Simulation summary

Al1 Co2 Si2 (P-3m1), Mg_Si defect, with 16.7% magnesium / DFT (r2SCAN) / D(E) averaged from about 0.4 eV below to about 0.4 eV above EF: 0.526 states/eV per atom
Ga1 Ti2 Zn1 (P4/mmm) / DFT (r2SCAN) / D(E) averaged from about 0.4 eV below to about 0.4 eV above EF: 0.790 states/eV per atom
Ni2 Sn1 U2 (P4/mbm), Co_Ni defect, with 25% cobalt / DFT (r2SCAN) (remark: doubtful) / D(E) averaged from about 0.4 eV below to about 0.4 eV above EF: 1.294 states/eV per atom / degree of spin polarisation around EF: 33.99 % / total spin magnetic moment of the cell: 3.508 μ_B / largest atomic spin magnetic moment: 1.122 μ_B
TaMoN (P4/nmm), Nb substituting for Ta, 1 in 8 / DFT (LDA) / D(E) averaged from about 0.4 eV below to about 0.4 eV above EF: 0.289 states/eV per atom
Ti2Ni3Cu3 (R32) / OFR2 / D(E) averaged from about 0.4 eV below to about 0.4 eV above EF: 0.462 states/eV per atom
Ga1 Hf1 Ni1 (P-62m), Zn_Ga defect, on 1 of 9 sublattice sites / r2SCAN-L / D(E) averaged from about 0.4 eV below to about 0.4 eV above EF: 0.422 states/eV per atom
Al2 C2 Ta1 Ti3 (P3m1) / r2SCAN+SOC / D(E) averaged from about 0.4 eV below to about 0.4 eV above EF: 0.348 states/eV per atom
Te3 Tl5 (I4/mcm) / DFT (LDA) / D(E) averaged from about 0.4 eV below to about 0.4 eV above EF: 0.438 states/eV per atom